Computed values

MgO (Fm-3m), Sc on Mg's site, charge 0, spin 1/2, about D4h symmetry, nucleus: Mg with 6 O at 2.10 to 2.11 Å, 2.98 Å from the atom with the most spin, mean of 4 alike
functional: PBEsol on HSE06 geometries
remark: not a gapped ground state in this method
quadrupole coupling eQVzz/h of ²⁵Mg: 1.16 MHz
net spin on the atom (in its Voronoi cell): 0.010 electrons